Simulation summary

| Formula | Space group | Functional | Direct absorption onset at α = 1 μm⁻¹ [eV] | Calculated absorption edge offset above E$_g$ [eV] | Direct absorption onset at α = 10 μm⁻¹ [eV] | Optical absorption coefficient for vertical transitions at a wavelength of 589 nm [per μm] | η$_{max}$ of an ideal 0.5 μm thick solar cell (direct transitions only) [%] |
|---|---|---|---|---|---|---|---|
| C24H40FeN2O4 | P-1 | r²SCAN+rVV10 shifted to the HSE06 gap | 5.38 | 0.64 | 5.43 | 0.00 | 0.0 |